DFT results

PbCdTe2 (space group P-4m2)
functional: PBEsol
hole mass (harmonic mean over directions): 0.573 m_e